{"compound": "ZrW₂TiSi₄", "space_group": "Pm, no. 6", "method": "DFT-r2SCAN", "N(E) within ~0.2 eV of E_F [states/eV per atom]": 0.599}
{"compound": "Ga₄N₃P", "space_group": "P3m1, no. 156", "method": "DFT-r2SCAN", "N(E) within ~0.2 eV of E_F [states/eV per atom]": 0.050}
{"compound": "Ca7La", "space_group": "P-6m2", "method": "DFT-PBEsol", "N(E) within ~0.2 eV of E_F [states/eV per atom]": 1.501}
{"compound": "Li₂AuSb", "space_group": "F4̄3m, no. 216", "system": "+2.4% [111] uniaxial strain, lateral dimensions fixed", "method": "DFT-PBE", "N(E) within ~0.2 eV of E_F [states/eV per atom]": 0.089}
{"compound": "ScBP2", "space_group": "P-3m1", "method": "DFT-r2SCAN", "N(E) within ~0.2 eV of E_F [states/eV per atom]": 0.239}
{"compound": "beta-Ti3Au", "space_group": "Pm-3n", "system": "-0.8% biaxial strain in the (001) plane", "method": "DFT (LDA)", "N(E) within ~0.2 eV of E_F [states/eV per atom]": 0.995}
{"compound": "Pb₂FeNbO₆", "space_group": "P4/mmm, no. 123", "measured": "PbFe0.5Nb0.5O3 (alloy, rhombohedral perovskite, R3): ordered moment = 2.55 μB (polycrystal, for Fe, 4.2 K, neutron diffraction)", "method": "WC", "N(E) within ~0.2 eV of E_F [states/eV per atom]": 0.303, "spin polarization near the Fermi level [%]": -43.42, "maximum site-projected spin moment [μ_B]": 3.295}
{"compound": "ZrNb₂N₃", "space_group": "I4/mmm, no. 139", "method": "DFT-r2SCAN", "N(E) within ~0.2 eV of E_F [states/eV per atom]": 0.350}
{"compound": "CuGaS₂", "space_group": "P4/mmm, no. 123", "system": "+3% uniaxial strain parallel to [001]", "method": "DFT-r2SCAN", "N(E) within ~0.2 eV of E_F [states/eV per atom]": 0.384, "mean carrier speed at the Fermi energy [10⁵ m/s]": 6.651, "E(ε) − E(0) [meV/atom]": 6.255, "uniaxial stress σ (positive in tension) [GPa]": 3.818}
{"compound": "HfTiN₂", "space_group": "P6̄m2, no. 187", "method": "DFT (LDA)", "N(E) within ~0.2 eV of E_F [states/eV per atom]": 0.280}
{"compound": "TaMoN", "space_group": "P3m1, no. 156", "method": "DFT (LDA)", "N(E) within ~0.2 eV of E_F [states/eV per atom]": 0.592, "mean carrier speed at the Fermi energy [10⁵ m/s]": 5.746}
{"compound": "CrTiCN", "space_group": "R3m, no. 160", "system": "(0001) biaxial strain, ε = -1%", "method": "optB88-vdW", "N(E) within ~0.2 eV of E_F [states/eV per atom]": 0.721, "mean carrier speed at the Fermi energy [10⁵ m/s]": 2.336, "spin polarization near the Fermi level [%]": 42.76}
{"compound": "CsCl-type RuSi", "system": "same cell size and shape as RuAl", "method": "revPBE", "remark": "doubtful", "N(E) within ~0.2 eV of E_F [states/eV per atom]": 0.146}
{"compound": "Mo₃Cr₃Si₂", "space_group": "R32, no. 155", "system": "-1.5% uniaxial strain parallel to [0001]", "method": "DFT-PBEsol", "N(E) within ~0.2 eV of E_F [states/eV per atom]": 0.642, "E(ε) − E(0) [meV/atom]": 3.315, "uniaxial stress σ (positive in tension) [GPa]": -5.294}
{"compound": "Cu₂SnGeO₆", "space_group": "R3, no. 146", "method": "RPBE", "N(E) within ~0.2 eV of E_F [states/eV per atom]": 0.575, "spin polarization near the Fermi level [%]": -99.80, "maximum site-projected spin moment [μ_B]": 0.621}
{"compound": "ZrRuGe2Si2", "space_group": "C2", "method": "DFT-PBE", "remark": "doubtful", "N(E) within ~0.2 eV of E_F [states/eV per atom]": 0.286}